| formula | system | functional | remark | transition level above valence band of GaN (+2/+1) [eV] |
|---|---|---|---|---|
| oxygen vacancy (V_O) in the vicinity of the Al2O3/GaN(0001) interface | interface 2 between GaN (N face, (000-1)) and amorphous Al2O3, 2.9 Å into the Al2O3, 3 Al nearest neighbours | TASK | one site in one model; a metastable level in HSE06; includes a wider rearrangement of the stack; a lower structure may be missing; the same calculation in HSE06 missed its lab check | 1.45 |